First-principles data

compound & symmetry & system & method & remark & result & measured \\
\hline
Sc4AlN5 & Immm & (010) surface, 8.9 Å film & vdW-DF-cx & doubtful: it includes the strain energy of another functional's geometry & surface energy 1.5 J/m² & - \\
Pt3TeSe5 & Cm & neutral Se vacancy (site 5 of 5), 27-atom cell & PBE+D3(BJ) & - & mean outward shift of the defect site's first shell of neighbours 0.025 Å; largest shift of a host atom 0.135 Å & - \\
tetragonal Sr2HfRuO6 & I4/m, no. 87 & substitutional Pb impurity at the Sr site, 1 in 6 & GGA-PBE & doubtful: it includes the strain energy of another functional's geometry & substitution energy 4.4 eV & - \\
Mg2ZnO3 & P-3m1 & Au substituting for Zn, 1 in 4 & rSCAN & doubtful & computed widest gap near the Fermi level 0.649 eV & - \\
rhombohedral MgZnSi2O6 & R3, no. 146 & - & MACE-MPA-0 (machine-learned potential) & - & volume 9 Å³ per atom & - \\
monoclinic TiGe2O6 & C2, no. 5 & - & HSE & - & computed smallest direct gap 5.847 eV & - \\
SnSSe & - & 2D form & GGA-PBEsol & - & ionization potential 6.1 eV & - \\
Mg3ZnSe4 & R-3m & - & GGA-PBEsol & - & volume 20 Å³ per atom & - \\
hexagonal ordered W0.5Mo0.5Sb & P-6m2, no. 187 & - & GGA-PBE & - & formation energy 0.5 eV per atom & - \\
monoclinic dicopper tin trisulfide & - & (010) slab, 5.7 Å film & GGA-PBE & doubtful & work function 4.8 eV & - \\
orthorhombic MoPt & Pmma, no. 51 & (001) slab, 19.7 Å film & GGA-PBE & doubtful: it includes the strain energy of another functional's geometry & surface energy 2.1 J/m² & - \\
O3-NaTiO2 & - & neutral antisite Na on the Ti sublattice, 28-atom cell, from the pure elements & PET-OMat-S (machine-learned potential) & - & formation energy 0.7 eV & - \\
rhombohedral RbLuOS & R3m, no. 160 & - & GGA-PBEsol & doubtful: it includes the strain energy of another functional's geometry & formation energy -2.3 eV per atom & - \\
tetragonal ordered AlAs0.5Sb0.5 & P-4m2, no. 115 & - & HSEsol & - & computed band gap 1.8 eV & - \\
B2 MnV & - & (110) slab, 10.1 Å film & PET-OMat-S (machine-learned potential) & - & surface energy 3.0 J/m² & - \\
rhombohedral Sn4As3 & R-3m, no. 166 & (10-11) slab, 10.6 Å film & r²SCAN & - & density of states within about 0.2 eV of the Fermi level 0.369 states/eV per atom & - \\
3R-MoTe2 & R3m & sheet, 3 layers & LDA & - & computed band gap 0.8 eV & MoTe2 (phase not stated): optical gap = 1.1 eV (monolayer, approximate optical transition energy) \\
tetragonal VTaC2 & P4/mmm, no. 123 & - & GGA-PBEsol & doubtful: it includes the strain energy of another functional's geometry & formation energy -0.5 eV per atom & - \\
ScTe2Sb3Se & R3m & (11-20) surface, 6.2 Å film & r²SCAN+D3(BJ)-ATM & - & work function 4.8 eV & - \\
zinc-blende Si0.5Ge0.5 & - & (110) slab, 3.9 Å film, hydrogen-capped & r²SCAN & - & electron affinity 2.7 eV & - \\
monoclinic AlGa3P2As2 & Pm, no. 6 & - & PET-OMAD-S (machine-learned potential) & - & volume 21 Å³ per atom & - \\
monoclinic Sn2PtS3Se3 & Cm, no. 8 & 2D form, 2 layers & HSE06@PBE & - & computed smallest direct gap 1.775 eV & - \\
orthorhombic stannous oxide & Pmn2_1, no. 31 & 2D form, 2 layers & r²SCAN+rVV10 & doubtful & hole mass (harmonic mean over directions) 3.497 m_e & - \\
trigonal selenium & P3_121, no. 152 & neutral Se interstitial, under -0.8% of biaxial strain in the (0001) plane, 27-atom cell, from the pure elements & GGA-PBE & doubtful & formation energy 2.0 eV & - \\
monoclinic ordered HfSe0.75S1.25 & Cm, no. 8 & - & PBE+D3(BJ) & - & mean spacing of the layers 5.924 Å & - \\
Tl & P63/mmc & (0001) surface, 8.3 Å film & r²SCAN & - & density of states within about 0.2 eV of the Fermi level 0.784 states/eV per atom & - \\
cubic Hf4C3N & Pm-3m, no. 221 & - & GGA-PBE & - & volume 12 Å³ per atom & - \\
titanium(III) chloride & - & substitutional Sn impurity at the Ti site in a sheet, 1 in 8 & GGA-PBE & - & electron affinity 5.3 eV & - \\
rhombohedral ordered Si0.5Ge2.5N4 & R-3m, no. 166 & - & SevenNet-0 (machine-learned potential) & - & formation energy -0.2 eV per atom & - \\
NiZn & - & (110) film, about 8 Å thick & BLYP & - & density of states within about 0.2 eV of the Fermi level 0.497 states/eV per atom & - \\
GeSb2SeTe3 & Cm & sheet, 2 layers & r²SCAN+rVV10 & doubtful & ionization potential 4.6 eV & - \\
rhombohedral HfZrN2I2 & R3m, no. 160 & 2D form, 3 layers & PBE+D3(BJ) & - & mean distance to the nearest neighbour 2.450 Å; height between the outermost atoms 27.76 Å; mean spacing of the layers 10.40 Å & - \\